Calculated properties

r2SCAN with semicore states run on InGaZnO4 in a low-density amorphous state at 4.75 g/cm³, O atom (bonded to 1 In, 1 Ga and 1 Zn at 1.85 to 2.07 Å), no defects, quench #4 (remark: such values missed their lab check; a learned potential made the glass) finished: ¹⁷O C_Q = 3.80 MHz